| Compound | Case | Functional | Bond order (Wiberg) of the Sc–O linkage to the departing fragment | q_IAO(central Sc) [e] | Partial charge on the leaving oxygen from intrinsic atomic orbital analysis [e] |
|---|---|---|---|---|---|
| third transition state in the aqueous cleavage of the Sc-O bond of Sc(OH)2(H2O)-OSi(OH)3 (a cluster model of a silicate of Sc) by H3PO4 | 3 further explicit waters, etchant at 1 mol/L, a path on which the metal first binds the new group; at this point: Sc-O breaks | ωB97M-V/SMD//B3LYP-D4 | 0.06 | 1.41 | -0.91 |